We ran DFT (r2SCAN) on Ga on Si's site next to Ga on Si's site in diamond cubic Si (Fd-3m) (net spin 0 μB at charge 0 and 1 μB at charge -1) (remark: such energies were too low in their lab check) and found that its vertical emission energy for radiative electron capture at charge state 0 is 0.28 eV, its E<sub>abs</sub> for electron photoemission to the conduction band from q = -1 (vertical) is 0.63 eV, its E<sub>em</sub> for hole capture at q = -1 (vertical, if radiative) is 0.14 eV and its vertical valence-band-to-defect transition energy, initial charge 0 is 0.50 eV.
When W on Hf's site next to a vacancy of Hf in monoclinic HfO2 (P21/c) (net spin 2 μB at charge +2 and 1 μB at charge +1) is calculated with HISS (remark: the same atoms are lower as another defect; the pair isn't bound at some charges; such values missed their lab check), the vertical emission energy for radiative electron capture at charge state +2 is 3.36 eV.